formula; symmetry; case; observed; functional; remark; result
ScGa₂AlN₄; Cmm2; -; -; GGA-PBE; -; formation energy -0.72 eV/atom
Mn₂STe; Cm; -; -; PET-OMat-S (machine-learned potential); -; lowest optical phonon at the zone centre (negative if imaginary) 34.28 cm⁻¹
Co₃Au₃Sn₂; R3̄m; -; -; GGA-PBE; doubtful: it relaxed to a cell whose proportions differ from the given one's by over 8%; net magnetic moment 0.46 μB/atom
SrCaZrTiO₆; P4/n; [110] axis strained uniaxially by +2.4%; -; PET-OMat-S (machine-learned potential); -; "energy relative to the unstrained cell 5.110 meV/atom; uniaxial stress, positive in tension 5.209 GPa"
LaYHf₂O₇; Imma; -1% equibiaxial strain in (100); -; GGA-PBEsol; -; "hole mass (harmonic mean over directions) 0.749 m_e; energy relative to the unstrained cell 3.051 meV/atom; mean in-plane stress, positive in tension -3.511 GPa"
orthorhombic calcium hafnate; -; +0.5% equibiaxial strain in (100); -; LDA; -; "hole mass (harmonic mean over directions) 0.801 m_e; energy relative to the unstrained cell 0.526 meV/atom; mean in-plane stress, positive in tension 1.633 GPa"
Cu2Ti3TeP6O24; R3; -3% biaxial strain in the (0001) plane; -; r²SCAN; -; "energy relative to the unstrained cell 10.35 meV/atom; mean in-plane stress, positive in tension -3.775 GPa"
YAlN2; P-4m2; Pm order with 67% unlike pairs; -; GGA-PBE; -; "density 4.205 g/cm³; mean distance to the nearest neighbour 2.042 Å"
Al₂AsSb; Cm; +0.8% equibiaxial strain in (100); -; GGA-PBEsol; -; "energy relative to the unstrained cell 1.277 meV/atom; mean in-plane stress, positive in tension 1.012 GPa"
SnSiGe2; Pm; +1.5% biaxial strain in the (100) plane; -; GGA-PBE; -; volume 26.3 Å³/atom
MgHgS₂; R3m; -; -; GGA-PBE; -; volume 24.9 Å³/atom
Ti₃AlSi; Pm3̄m; -; -; r²SCAN; -; volume 19.2 Å³/atom
SiGe; Cm; [010] axis strained uniaxially by +2.4%; -; GGA-PBEsol; -; "lattice constant a 20.38 Å; lattice constant b 4.027 Å; lattice constant c 5.503 Å; density 3.846 g/cm³; mean distance to the nearest neighbour 2.385 Å; shortest distance from Ge to its first shell of neighbours 2.400 Å"
D022 VNi₃; -; under 6 GPa pressure; -; GGA-PBEsol; -; "density of states within about 0.2 eV of the Fermi level 0.648 states/eV per atom; mean Fermi velocity 2.775 10⁵ m/s"
Hf₂SnGeO₈; Immm; [100] axis strained uniaxially by -2.4%; -; GGA-PBEsol; -; volume 11.5 Å³/atom
InAlO₃; R32; -; -; GLLB-SC; -; calculated band gap 4.86 eV
B2NP; P-6m2; -; -; LDA; -; lowest optical phonon at the zone centre (negative if imaginary) -222.9 cm⁻¹
CsKSnN2; P-4m2; -; -; PET-OMat-S (machine-learned potential); -; formation energy 0.71 eV/atom
Nb4WCN4; R3m; -; -; PET-OMat-S (machine-learned potential); -; lowest optical phonon at the zone centre (negative if imaginary) 78.48 cm⁻¹
Cd₆S₅Se; Cm; under biaxial strain of +3% in the (001) plane, other dimensions fixed; -; RPBE; -; "energy relative to the unstrained cell 15.23 meV/atom; mean in-plane stress, positive in tension 2.707 GPa"
NaV₆Au₂O₁₂; P3̄; -; -; PBE+U; -; formation energy -1.92 eV/atom
CdSbScS4; I-4; -; -; GGA-PBEsol; -; hole mass (harmonic mean over directions) 0.925 m_e
h-boron nitride; -; +3% equibiaxial strain in (0001); unstrained BN (hexagonal, P63/mmc): band gap 5.97 eV (bulk); LDA; -; calculated band gap 3.16 eV
SiSn; P63/mmc; -; -; GGA-PBEsol; doubtful: it includes the strain energy of another functional's geometry; energy relative to the P-3m1 structure 127.0 meV/atom
Pt2Si; I4/mmm; at 5 GPa; -; r²SCAN; -; "density of states within about 0.2 eV of the Fermi level 0.236 states/eV per atom; mean Fermi velocity 11.03 10⁵ m/s"
Cd₅Zn₂SSe₆; R3m; +3% equibiaxial strain in (101̄0); -; GGA-PBEsol; -; calculated smallest direct gap 0.315 eV
Zn₅S₃Se₂; Cm; -; -; r²SCAN; doubtful: it includes the strain energy of another functional's geometry; formation energy -0.91 eV/atom
NbVW₂Ge₄Si₄; Pmmm; [010]–[100] shear strain: +4.5%; -; GGA-PBEsol; -; density of states within about 0.4 eV of the Fermi level 0.310 states/eV per atom
Hf₉Cr₄Co; P6₃/mmc; -; -; GGA-PBE; -; formation energy -0.06 eV/atom
Mg₂CdZnO₄; P3m1; -; -; GGA-PBEsol; -; formation energy -1.95 eV/atom
CdZnO₂; P3m1; -; -; GGA-PBEsol; -; formation energy -1.20 eV/atom
Mg₂Hg₃Zn₃S₈; P3m1; in the Cd₂Hg₃Zn₃S₈ lattice; -; GGA-PBE; -; "mean distance to the nearest neighbour 2.465 Å; mean distance from the Mg site to its 4 nearest neighbours 2.488 Å"